Relaxed structures from a DFT study of the ligand transfer F* + Zn(acac)2 → acac* + ZnF(acac), which hands acac to the added Al atom (originally bonded to 5 F) on α-AlF3(01-12) with one added AlF3 unit

They can include metastable forms and reference structures, such as a clean host or a free molecule. Learned potentials proposed many of the starting structures, and made any amorphous part.

A slab (Al49C10F147H14O4Zn), relaxed in r2SCAN+rVV10 with the first 56 atoms held:
225
Lattice="13.872 0 0 0.5614 13.8607 0 0 0 30" pbc="T T F"
F 6.68 0.451 6
F 13.616 0.451 6.001
F 3.353 3.916 6
F 10.285 3.914 6.001
F 6.958 7.379 6.001
F 13.898 7.383 6
F 3.633 10.847 6
F 10.57 10.849 6
F 1.965 0.369 7.363
F 8.901 0.369 7.363
F 3.991 1.794 7.396
F 10.927 1.794 7.397
F 5.574 3.834 7.363
F 12.509 3.834 7.362
F 0.663 5.26 7.395
F 7.6 5.259 7.396
F 2.246 7.3 7.363
F 9.181 7.299 7.362
F 4.272 8.725 7.396
F 11.207 8.725 7.395
F 5.854 10.765 7.363
F 12.791 10.765 7.363
F 0.944 12.19 7.396
F 7.88 12.19 7.396
Al 0.153 0.141 7.579
Al 7.089 0.141 7.579
Al 3.762 3.606 7.579
Al 10.697 3.606 7.58
Al 0.434 7.072 7.579
Al 7.37 7.071 7.579
Al 4.042 10.536 7.579
Al 10.978 10.537 7.579
Al 3.605 0.18 7.966
Al 10.541 0.18 7.967
Al 0.277 3.646 7.966
Al 7.214 3.645 7.967
Al 3.886 7.111 7.966
Al 10.822 7.111 7.965
Al 0.559 10.576 7.966
Al 7.494 10.576 7.966
F 6.93 1.913 8.076
F 13.866 1.913 8.076
F 2.002 3.298 8.083
F 8.938 3.297 8.086
F 3.603 5.378 8.076
F 10.539 5.378 8.075
F 5.611 6.763 8.085
F 12.546 6.763 8.082
F 7.211 8.843 8.075
F 14.147 8.843 8.077
F 2.283 10.227 8.084
F 9.219 10.228 8.083
F 3.883 12.308 8.076
F 10.819 12.308 8.077
F 5.891 13.693 8.084
F 12.827 13.693 8.084
F 11.03 3.351 9.422
F 7.747 6.803 9.423
F 4.425 10.249 9.414
F 11.348 10.277 9.43
F 8.043 13.735 9.424
F 1.081 13.771 9.447
F 4.103 3.339 9.452
F 0.783 6.867 9.467
F 3.291 0.625 9.601
F 10.247 0.604 9.624
F 13.871 4.043 9.599
F 6.949 4.064 9.626
F 3.563 7.537 9.607
F 10.526 7.54 9.618
F 14.111 10.934 9.624
F 7.176 10.998 9.616
F 5.477 0.593 10.844
F 4.566 12.387 10.826
F 12.403 0.618 10.942
F 7.649 2.012 10.913
F 4.283 5.459 10.864
F 11.199 5.493 10.9
F 5.73 7.52 10.86
F 7.867 8.946 10.896
F 2.406 10.969 10.862
F 9.331 11.002 10.885
F 11.493 12.418 10.893
F 0.688 2.007 11.014
F 2.132 4.042 11.04
F 9.071 4.091 10.983
F 12.666 7.582 10.985
F 0.946 8.928 11.045
Al 7.223 0.276 11.14
Al 7.474 7.201 11.137
Al 4.151 10.655 11.125
Al 11.089 10.681 11.147
Al 0.284 0.255 11.206
Al 3.905 3.723 11.202
Al 10.813 3.744 11.151
Al 3.759 0.256 11.297
Al 0.376 3.756 11.315
Al 0.542 7.198 11.266
Al 4.011 7.186 11.319
Al 10.688 0.288 11.368
Al 7.357 3.739 11.383
Al 10.948 7.229 11.359
Al 0.688 10.668 11.371
Al 7.621 10.676 11.353
F 12.504 3.36 11.487
F 13.955 5.504 11.494
F 3.518 2.004 11.644
F 10.396 2.047 11.633
F 5.635 3.355 11.568
F 7.082 5.503 11.628
F 2.283 6.836 11.605
F 9.187 6.891 11.603
F 3.777 8.955 11.609
F 10.669 8.993 11.62
F 5.868 10.353 11.617
F 12.796 10.354 11.639
F 7.378 12.44 11.622
F 14.296 12.412 11.552
F 2.587 13.766 11.584
F 9.492 13.804 11.625
F 6.893 0.738 12.89
F 3.829 4.193 12.94
F 10.684 4.203 12.935
F 7.154 7.653 12.883
F 3.842 11.137 12.868
F 10.755 11.16 12.884
F 0.031 0.511 12.967
F 4.425 6.906 13.029
F 4.795 13.745 12.985
F 11.063 0.005 13.093
F 7.69 3.495 13.135
F 0.425 3.733 13.057
F 11.279 6.97 13.083
F 0.326 7.404 13.063
F 7.985 10.398 13.087
F 1.115 10.525 13.086
F 2.206 0.649 14.239
F 4.363 2.04 14.3
F 9.057 0.631 14.43
F 11.229 2.16 14.394
F 2.393 7.537 14.415
F 9.281 7.61 14.407
F 4.518 9.046 14.357
F 12.917 11.128 14.4
F 8.13 12.532 14.426
Al 7.321 0.408 14.53
F 2.246 3.331 14.491
F 7.859 5.605 14.528
Al 7.549 7.34 14.533
F 11.456 9.118 14.457
Al 4.225 10.779 14.513
Al 11.185 10.854 14.527
F 5.971 11.011 14.468
Al 10.921 3.882 14.617
F 1.308 12.52 14.609
Al 3.923 0.341 14.711
Al 0.445 0.39 14.726
F 13.889 2.102 14.733
Al 3.98 3.782 14.69
F 5.732 4.07 14.663
Al 0.541 3.771 14.844
F 0.895 5.486 14.821
Al 4.117 7.27 14.798
Al 10.849 0.411 14.918
Al 0.677 7.31 14.921
Al 11.04 7.364 14.895
F 0.414 9.07 14.948
Al 0.803 10.799 14.925
Al 7.751 10.781 14.918
Al 7.492 3.842 15.006
F 5.672 0.063 15.125
F 9.294 3.511 15.118
F 12.626 4.121 15.087
F 3.755 5.51 15.102
F 10.676 5.557 15.109
F 5.911 6.995 15.071
F 12.784 7.015 15.089
F 9.547 10.5 15.101
F 4.12 12.465 15.107
F 12.612 0.052 15.153
F 7.186 2.025 15.194
F 7.411 8.981 15.162
F 2.635 10.454 15.16
F 11.029 12.48 15.177
F 1.093 0.807 16.412
F 3.52 0.85 16.374
F 3.617 3.273 16.412
F 3.922 7.766 16.411
F 10.535 0.887 16.488
F 10.722 7.73 16.501
F 0.45 11.096 16.535
F 7.482 11.202 16.511
F 1.054 3.37 16.553
F 7.348 4.202 16.632
O 1.037 7.31 16.706
Al 2.308 2.082 16.949
H 12.46 6.05 17.207
H 13.884 5.127 17.719
C 14.158 7.227 17.765
C 13.287 6.018 17.916
H 7.626 9.368 17.976
Zn 3.487 8.093 18.341
H 8.366 7.788 18.398
O 2.213 9.469 18.424
H 5.72 3.883 18.506
F 2.354 2.055 18.582
H 6.979 5.945 18.725
C 6.071 6.532 18.736
C 6.219 7.926 18.674
C 14.104 8.202 18.745
C 7.598 8.516 18.657
O 5.261 8.773 18.665
H 14.191 11.325 18.839
C 4.882 5.808 18.912
H 12.872 5.95 18.919
O 3.691 6.289 18.9
C 1.029 9.363 18.869
H 4.021 3.856 19.08
C 4.99 4.337 19.178
H 13.296 8.101 19.458
C 0.491 10.552 19.592
H 7.82 8.907 19.654
H 13.427 10.341 20.102
H 5.35 4.183 20.199
H 1.235 10.935 20.291

A slab (Al49C10F147H14O4Zn), relaxed in r2SCAN+rVV10 with the first 56 atoms held:
225
Lattice="13.872 0 0 0.5614 13.8607 0 0 0 30" pbc="T T F"
F 6.68 0.451 6
F 13.616 0.451 6.001
F 3.353 3.916 6
F 10.285 3.914 6.001
F 6.958 7.379 6.001
F 13.898 7.383 6
F 3.633 10.847 6
F 10.57 10.849 6
F 1.965 0.369 7.363
F 8.901 0.369 7.363
F 3.991 1.794 7.396
F 10.927 1.794 7.397
F 5.574 3.834 7.363
F 12.509 3.834 7.362
F 0.663 5.26 7.395
F 7.6 5.259 7.396
F 2.246 7.3 7.363
F 9.181 7.299 7.362
F 4.272 8.725 7.396
F 11.207 8.725 7.395
F 5.854 10.765 7.363
F 12.791 10.765 7.363
F 0.944 12.19 7.396
F 7.88 12.19 7.396
Al 0.153 0.141 7.579
Al 7.089 0.141 7.579
Al 3.762 3.606 7.579
Al 10.697 3.606 7.58
Al 0.434 7.072 7.579
Al 7.37 7.071 7.579
Al 4.042 10.536 7.579
Al 10.978 10.537 7.579
Al 3.605 0.18 7.966
Al 10.541 0.18 7.967
Al 0.277 3.646 7.966
Al 7.214 3.645 7.967
Al 3.886 7.111 7.966
Al 10.822 7.111 7.965
Al 0.559 10.576 7.966
Al 7.494 10.576 7.966
F 6.93 1.913 8.076
F 13.866 1.913 8.076
F 2.002 3.298 8.083
F 8.938 3.297 8.086
F 3.603 5.378 8.076
F 10.539 5.378 8.075
F 5.611 6.763 8.085
F 12.546 6.763 8.082
F 7.211 8.843 8.075
F 14.147 8.843 8.077
F 2.283 10.227 8.084
F 9.219 10.228 8.083
F 3.883 12.308 8.076
F 10.819 12.308 8.077
F 5.891 13.693 8.084
F 12.827 13.693 8.084
F 11.03 3.351 9.422
F 7.747 6.804 9.423
F 4.425 10.25 9.414
F 11.348 10.277 9.43
F 8.043 13.735 9.424
F 1.081 13.768 9.447
F 4.105 3.339 9.451
F 0.782 6.865 9.467
F 3.292 0.625 9.601
F 10.247 0.603 9.624
F 13.868 4.047 9.598
F 6.948 4.063 9.626
F 3.563 7.537 9.607
F 10.527 7.539 9.619
F 14.112 10.935 9.624
F 7.176 10.998 9.616
F 5.477 0.594 10.845
F 4.566 12.388 10.826
F 12.403 0.616 10.941
F 7.649 2.012 10.913
F 4.284 5.46 10.863
F 11.199 5.492 10.901
F 5.731 7.521 10.86
F 7.867 8.946 10.896
F 2.407 10.969 10.862
F 9.332 11.001 10.885
F 11.493 12.418 10.894
F 0.686 2.006 11.004
F 2.132 4.042 11.033
F 9.071 4.091 10.98
F 12.666 7.579 10.986
F 0.947 8.928 11.04
Al 7.223 0.276 11.14
Al 10.812 3.744 11.15
Al 7.475 7.201 11.138
Al 4.151 10.655 11.125
Al 11.09 10.68 11.147
Al 0.284 0.255 11.205
Al 3.905 3.724 11.201
Al 3.76 0.257 11.297
Al 0.376 3.755 11.311
Al 0.542 7.198 11.264
Al 4.012 7.187 11.319
Al 10.688 0.287 11.368
Al 7.356 3.739 11.383
Al 10.948 7.228 11.362
Al 0.689 10.667 11.37
Al 7.621 10.676 11.353
F 12.504 3.361 11.489
F 13.958 5.504 11.501
F 3.518 2.005 11.644
F 10.397 2.047 11.632
F 5.634 3.357 11.569
F 7.082 5.504 11.628
F 2.284 6.837 11.605
F 9.187 6.89 11.604
F 3.777 8.956 11.609
F 10.67 8.992 11.62
F 5.868 10.353 11.618
F 12.797 10.353 11.638
F 7.378 12.441 11.622
F 14.298 12.412 11.555
F 2.587 13.767 11.584
F 9.492 13.804 11.625
F 6.894 0.738 12.89
F 3.824 4.194 12.939
F 10.677 4.203 12.933
F 7.157 7.654 12.884
F 3.842 11.139 12.869
F 10.756 11.158 12.884
F 0.032 0.517 12.964
F 4.43 6.906 13.027
F 4.796 13.747 12.985
F 11.061 0.005 13.094
F 7.691 3.495 13.134
F 0.435 3.717 13.051
F 11.276 6.97 13.087
F 0.326 7.415 13.06
F 7.985 10.399 13.087
F 1.118 10.517 13.086
F 2.207 0.652 14.237
F 4.366 2.042 14.3
F 9.058 0.629 14.435
F 11.226 2.159 14.395
F 2.396 7.538 14.405
F 9.282 7.609 14.42
F 4.519 9.048 14.352
F 12.918 11.124 14.393
F 8.13 12.532 14.426
Al 7.32 0.409 14.531
F 2.248 3.326 14.494
F 7.858 5.605 14.526
Al 7.551 7.341 14.535
F 11.457 9.116 14.463
Al 4.226 10.781 14.513
Al 11.186 10.851 14.528
F 5.971 11.014 14.467
Al 10.917 3.881 14.614
F 1.312 12.521 14.596
Al 3.923 0.344 14.711
Al 0.446 0.391 14.723
F 13.887 2.102 14.736
Al 3.98 3.784 14.688
F 5.731 4.073 14.657
Al 0.544 3.77 14.838
F 0.896 5.484 14.797
Al 4.119 7.273 14.794
Al 10.851 0.408 14.919
Al 0.683 7.309 14.914
Al 11.044 7.361 14.906
Al 0.806 10.8 14.922
Al 7.751 10.782 14.918
Al 7.49 3.843 15.005
F 0.422 9.069 14.962
F 12.614 0.049 15.149
F 5.672 0.064 15.126
F 9.291 3.511 15.12
F 12.627 4.121 15.066
F 3.755 5.512 15.1
F 10.679 5.554 15.115
F 5.912 6.997 15.074
F 12.789 7.016 15.088
F 9.547 10.5 15.101
F 4.12 12.468 15.107
F 7.184 2.027 15.193
F 7.41 8.983 15.162
F 2.639 10.455 15.166
F 11.033 12.478 15.178
F 1.093 0.809 16.41
F 3.518 0.856 16.373
F 3.617 3.279 16.413
F 3.915 7.772 16.405
F 10.54 0.884 16.49
F 10.733 7.728 16.512
F 14.319 11.113 16.528
F 7.481 11.203 16.511
F 1.051 3.379 16.551
F 7.34 4.205 16.63
O 1.046 7.282 16.699
Al 2.304 2.09 16.945
H 12.8 5.699 16.991
C 14.133 7.209 17.736
C 13.324 5.962 17.908
H 7.557 9.391 17.993
H 14.018 5.15 18.144
Zn 3.422 8.093 18.323
H 8.299 7.813 18.415
O 2.146 9.467 18.41
H 5.64 3.892 18.47
F 2.343 2.065 18.579
H 6.922 5.966 18.745
H 12.602 6.052 18.715
C 6.01 6.549 18.747
C 6.151 7.943 18.683
C 14.026 8.206 18.689
C 7.528 8.539 18.672
O 5.189 8.785 18.665
C 0.953 9.364 18.83
H 14.185 11.353 18.816
C 4.824 5.817 18.912
O 3.63 6.29 18.885
H 3.968 3.865 19.118
C 4.941 4.346 19.175
H 13.195 8.115 19.375
C 14.281 10.551 19.552
H 7.746 8.928 19.671
H 13.31 10.359 20
H 5.351 4.189 20.177
H 1.121 10.885 20.308

A slab (Al49C5F146H7O2), relaxed in r2SCAN+rVV10 with the first 56 atoms held:
209
Lattice="13.872 0 0 0.5614 13.8607 0 0 0 30" pbc="T T F"
F 6.68 0.451 6
F 13.616 0.451 6.001
F 3.353 3.916 6
F 10.285 3.914 6.001
F 6.958 7.379 6.001
F 13.898 7.383 6
F 3.633 10.847 6
F 10.57 10.849 6
F 1.965 0.369 7.363
F 8.901 0.369 7.363
F 3.991 1.794 7.396
F 10.927 1.794 7.397
F 5.574 3.834 7.363
F 12.509 3.834 7.362
F 0.663 5.26 7.395
F 7.6 5.259 7.396
F 2.246 7.3 7.363
F 9.181 7.299 7.362
F 4.272 8.725 7.396
F 11.207 8.725 7.395
F 5.854 10.765 7.363
F 12.791 10.765 7.363
F 0.944 12.19 7.396
F 7.88 12.19 7.396
Al 0.153 0.141 7.579
Al 7.089 0.141 7.579
Al 3.762 3.606 7.579
Al 10.697 3.606 7.58
Al 0.434 7.072 7.579
Al 7.37 7.071 7.579
Al 4.042 10.536 7.579
Al 10.978 10.537 7.579
Al 3.605 0.18 7.966
Al 10.541 0.18 7.967
Al 0.277 3.646 7.966
Al 7.214 3.645 7.967
Al 3.886 7.111 7.966
Al 10.822 7.111 7.965
Al 0.559 10.576 7.966
Al 7.494 10.576 7.966
F 6.93 1.913 8.076
F 13.866 1.913 8.076
F 2.002 3.298 8.083
F 8.938 3.297 8.086
F 3.603 5.378 8.076
F 10.539 5.378 8.075
F 5.611 6.763 8.085
F 12.546 6.763 8.082
F 7.211 8.843 8.075
F 14.147 8.843 8.077
F 2.283 10.227 8.084
F 9.219 10.228 8.083
F 3.883 12.308 8.076
F 10.819 12.308 8.077
F 5.891 13.693 8.084
F 12.827 13.693 8.084
F 11.082 3.355 9.433
F 0.808 6.833 9.416
F 7.752 6.813 9.424
F 4.413 10.255 9.421
F 11.345 10.278 9.43
F 8.033 13.734 9.42
F 1.08 13.769 9.44
F 4.121 3.356 9.456
F 3.278 0.61 9.6
F 10.226 0.612 9.615
F 13.85 4.007 9.619
F 6.931 4.076 9.618
F 3.567 7.522 9.617
F 10.513 7.541 9.615
F 14.112 10.939 9.623
F 7.174 11 9.616
F 5.455 0.592 10.842
F 4.551 12.387 10.834
F 12.386 0.609 10.897
F 7.626 2.017 10.878
F 2.133 4.057 10.946
F 9.092 4.095 10.904
F 4.282 5.471 10.921
F 11.222 5.504 10.899
F 5.732 7.529 10.862
F 12.667 7.583 10.912
F 7.875 8.961 10.895
F 2.395 10.964 10.895
F 9.331 11.011 10.893
F 11.482 12.423 10.89
F 0.945 8.925 10.967
Al 7.201 0.289 11.134
F 0.673 2.012 11.069
Al 0.545 7.2 11.143
Al 7.479 7.212 11.139
Al 4.148 10.661 11.136
Al 11.084 10.687 11.145
Al 0.264 0.244 11.183
Al 3.898 3.727 11.22
Al 10.833 3.758 11.156
Al 3.74 0.257 11.308
Al 4.02 7.198 11.349
Al 10.669 0.299 11.352
Al 7.373 3.749 11.359
Al 0.415 3.769 11.356
Al 10.95 7.235 11.354
Al 0.68 10.651 11.376
Al 7.616 10.689 11.357
F 13.964 5.526 11.483
F 3.495 2.004 11.609
F 10.423 2.065 11.62
F 5.634 3.387 11.598
F 12.543 3.418 11.623
F 7.105 5.513 11.62
F 2.262 6.862 11.604
F 9.198 6.901 11.614
F 3.765 8.967 11.61
F 10.676 8.994 11.617
F 12.791 10.339 11.63
F 5.864 10.358 11.624
F 14.292 12.387 11.558
F 7.368 12.452 11.614
F 2.56 13.764 11.578
F 9.472 13.828 11.614
F 13.807 0.471 12.914
F 6.854 0.752 12.88
F 10.632 4.237 12.924
F 14.121 7.482 12.945
F 7.159 7.699 12.869
F 3.831 11.145 12.884
F 10.779 11.16 12.888
F 3.65 4.147 12.952
F 4.744 13.742 13.001
F 11.007 0.028 13.076
F 7.852 3.465 13.051
F 0.715 3.877 13.114
F 4.426 6.986 13.062
F 11.319 6.983 13.081
F 1.043 10.39 13.115
F 7.982 10.454 13.094
F 2.118 0.621 14.201
F 4.287 2.056 14.16
F 5.845 4.203 14.191
F 8.995 0.661 14.437
F 11.196 2.183 14.389
F 7.932 5.662 14.372
F 2.357 7.493 14.389
F 9.305 7.657 14.429
F 4.503 9.091 14.435
F 11.443 9.115 14.432
Al 7.242 0.478 14.541
Al 7.566 7.376 14.515
Al 4.22 10.834 14.537
Al 11.162 10.853 14.542
F 12.911 11.041 14.497
F 5.954 11.069 14.469
F 1.214 12.475 14.517
F 8.054 12.593 14.479
Al 0.362 0.355 14.641
F 0.09 2.11 14.576
Al 10.913 3.907 14.599
Al 0.636 7.296 14.621
Al 3.832 0.44 14.725
Al 4.154 3.821 14.698
Al 10.779 0.436 14.9
Al 0.598 3.756 14.928
Al 7.481 3.924 14.875
Al 4.143 7.303 14.894
Al 11.046 7.379 14.91
Al 7.726 10.822 14.936
F 2.35 3.443 14.972
F 12.66 4.13 14.963
F 3.827 5.552 15.046
Al 0.804 10.769 14.973
F 12.536 0.079 15.086
F 7.143 2.122 15.131
F 9.289 3.571 15.13
F 0.883 5.564 15.074
F 10.724 5.585 15.115
F 5.956 7.031 15.109
F 12.837 7.043 15.107
F 7.413 9.024 15.131
F 9.527 10.53 15.111
F 4.091 12.529 15.149
F 11.01 12.494 15.148
F 5.59 0.174 15.173
F 0.528 8.954 15.167
F 2.623 10.497 15.158
F 4.639 3.384 16.241
F 3.267 1.053 16.345
F 0.831 0.616 16.362
F 10.491 0.899 16.48
F 7.256 4.397 16.458
F 3.819 7.73 16.477
F 10.791 7.775 16.511
F 7.441 11.204 16.535
F 0.516 11.09 16.582
F 0.687 3.137 16.659
Al 1.86 1.818 17.233
O 2.759 3.151 18.011
H 5.264 4.072 18.36
O 1.726 0.854 18.72
C 3.576 3.019 18.991
H 4.037 5.08 19.085
C 4.546 4.121 19.186
C 2.579 0.9 19.699
C 3.536 1.897 19.834
H 5.066 4.057 20.138
H 3.191 12.704 20.174
H 4.225 1.845 20.663
C 3.014 13.654 20.683
H 1.986 13.619 21.051
H 3.705 13.758 21.515

A slab (Al49C10F147H14O4Zn), relaxed in r2SCAN+rVV10 with the first 56 atoms held:
225
Lattice="13.872 0 0 0.5614 13.8607 0 0 0 30" pbc="T T F"
F 6.68 0.451 6
F 13.616 0.451 6.001
F 3.353 3.916 6
F 10.285 3.914 6.001
F 6.958 7.379 6.001
F 13.898 7.383 6
F 3.633 10.847 6
F 10.57 10.849 6
F 1.965 0.369 7.363
F 8.901 0.369 7.363
F 3.991 1.794 7.396
F 10.927 1.794 7.397
F 5.574 3.834 7.363
F 12.509 3.834 7.362
F 0.663 5.26 7.395
F 7.6 5.259 7.396
F 2.246 7.3 7.363
F 9.181 7.299 7.362
F 4.272 8.725 7.396
F 11.207 8.725 7.395
F 5.854 10.765 7.363
F 12.791 10.765 7.363
F 0.944 12.19 7.396
F 7.88 12.19 7.396
Al 0.153 0.141 7.579
Al 7.089 0.141 7.579
Al 3.762 3.606 7.579
Al 10.697 3.606 7.58
Al 0.434 7.072 7.579
Al 7.37 7.071 7.579
Al 4.042 10.536 7.579
Al 10.978 10.537 7.579
Al 3.605 0.18 7.966
Al 10.541 0.18 7.967
Al 0.277 3.646 7.966
Al 7.214 3.645 7.967
Al 3.886 7.111 7.966
Al 10.822 7.111 7.965
Al 0.559 10.576 7.966
Al 7.494 10.576 7.966
F 6.93 1.913 8.076
F 13.866 1.913 8.076
F 2.002 3.298 8.083
F 8.938 3.297 8.086
F 3.603 5.378 8.076
F 10.539 5.378 8.075
F 5.611 6.763 8.085
F 12.546 6.763 8.082
F 7.211 8.843 8.075
F 14.147 8.843 8.077
F 2.283 10.227 8.084
F 9.219 10.228 8.083
F 3.883 12.308 8.076
F 10.819 12.308 8.077
F 5.891 13.693 8.084
F 12.827 13.693 8.084
F 11.081 3.352 9.431
F 0.804 6.829 9.419
F 7.757 6.797 9.412
F 11.36 10.272 9.42
F 1.076 13.762 9.426
F 4.121 3.362 9.453
F 4.397 10.276 9.457
F 8.009 13.755 9.469
F 3.29 0.617 9.594
F 10.216 0.61 9.615
F 13.833 4.029 9.612
F 6.926 4.056 9.621
F 3.564 7.518 9.618
F 10.514 7.54 9.615
F 14.135 10.95 9.625
F 7.166 11.022 9.601
F 7.893 8.95 10.838
F 9.346 11.011 10.846
F 5.465 0.604 10.916
F 12.372 0.61 10.876
F 2.123 4.073 10.922
F 9.085 4.085 10.898
F 4.28 5.477 10.925
F 11.215 5.5 10.902
F 5.734 7.526 10.85
F 12.666 7.579 10.917
F 4.554 12.389 10.873
F 11.494 12.423 10.891
F 0.661 2.021 11.021
F 7.613 2.004 10.959
F 0.948 8.928 10.954
F 2.411 10.981 10.967
Al 10.826 3.754 11.149
Al 0.55 7.204 11.145
Al 7.479 7.211 11.116
Al 11.094 10.686 11.129
Al 0.252 0.25 11.158
Al 7.199 0.276 11.238
Al 3.885 3.738 11.214
Al 4.166 10.663 11.222
Al 3.729 0.267 11.288
Al 0.409 3.773 11.338
Al 7.63 10.679 11.304
Al 10.661 0.296 11.35
Al 7.36 3.745 11.356
Al 4.021 7.204 11.355
Al 10.949 7.233 11.352
Al 0.691 10.657 11.378
F 13.964 5.53 11.501
F 3.471 2.021 11.589
F 10.423 2.063 11.622
F 5.619 3.401 11.606
F 12.538 3.423 11.624
F 7.105 5.515 11.607
F 2.261 6.862 11.613
F 9.197 6.902 11.611
F 3.766 8.957 11.621
F 10.679 8.994 11.616
F 5.902 10.324 11.613
F 12.796 10.337 11.617
F 7.377 12.421 11.642
F 14.282 12.397 11.562
F 2.541 13.779 11.553
F 9.485 13.806 11.629
F 7.162 7.715 12.841
F 13.769 0.526 12.873
F 3.613 4.16 12.946
F 10.616 4.224 12.923
F 14.124 7.5 12.948
F 10.78 11.157 12.872
F 6.947 0.653 13.046
F 7.847 3.482 13.046
F 8.089 10.39 13.015
F 3.931 11.069 12.993
F 4.701 13.796 12.96
F 10.968 0.045 13.094
F 0.728 3.843 13.095
F 4.428 6.994 13.071
F 11.314 6.974 13.084
F 1.033 10.373 13.106
F 2.055 0.779 14.116
F 4.293 2.098 14.152
F 5.818 4.268 14.156
F 7.954 5.664 14.301
F 6.073 11.141 14.336
F 2.359 7.535 14.426
F 9.307 7.664 14.431
F 11.483 9.102 14.43
F 1.246 12.506 14.435
F 11.177 2.18 14.467
Al 7.567 7.364 14.477
F 4.572 9.078 14.498
Al 11.202 10.839 14.512
F 12.932 11.059 14.451
F 8.113 12.544 14.527
Al 0.345 0.372 14.583
Al 3.738 0.492 14.624
F 9.016 0.683 14.648
F 13.885 2.128 14.592
Al 10.897 3.912 14.593
Al 0.639 7.325 14.623
Al 4.141 3.856 14.686
Al 7.251 0.442 14.832
Al 7.452 3.95 14.812
Al 4.301 10.842 14.765
Al 7.792 10.769 14.766
Al 10.803 0.402 14.927
Al 0.579 3.768 14.899
F 12.646 4.164 14.929
Al 4.157 7.333 14.912
Al 11.053 7.375 14.906
Al 0.841 10.796 14.939
F 12.549 0.022 15.027
F 2.334 3.446 14.991
F 0.884 5.571 15.036
F 3.805 5.573 15.038
F 3.927 12.649 15.001
F 5.444 0.07 15.101
F 7.048 2.184 15.092
F 9.265 3.58 15.129
F 10.704 5.584 15.124
F 5.984 7.006 15.113
F 12.839 7.035 15.116
F 7.409 9.024 15.072
F 2.6 10.47 15.128
F 9.561 10.477 15.073
F 0.495 8.975 15.182
F 11.01 12.458 15.158
F 4.651 3.422 16.23
F 0.823 0.615 16.304
F 3.236 1.078 16.304
F 7.243 4.478 16.395
F 4.866 10.988 16.449
F 3.849 7.673 16.521
F 10.781 7.769 16.509
F 7.569 11.074 16.478
F 0.507 11.18 16.531
F 10.708 0.783 16.563
F 0.659 3.158 16.651
O 7.106 0.045 16.773
H 9.007 1.804 16.935
Zn 6.213 12.348 16.964
Al 1.82 1.832 17.172
H 7.632 2.784 17.479
C 8.268 1.923 17.719
C 7.412 0.726 17.85
O 2.762 3.118 17.991
H 5.18 4.042 18.37
O 1.58 0.899 18.674
H 8.778 2.133 18.656
O 5.797 12.644 18.77
C 3.505 2.972 19.021
C 6.95 0.406 19.126
C 4.519 4.031 19.243
H 4.028 5.007 19.251
C 6.527 13.361 19.533
C 2.341 0.94 19.719
H 7.389 0.995 19.918
C 3.343 1.887 19.899
H 5.084 3.885 20.16
H 2.91 12.774 20.306
C 2.618 13.741 20.726
H 3.954 1.838 20.788
H 1.542 13.693 20.897
C 6.287 13.175 21
H 5.249 12.905 21.176
H 6.905 12.338 21.339
H 6.002 0.192 21.58
H 2.579 0.047 21.665
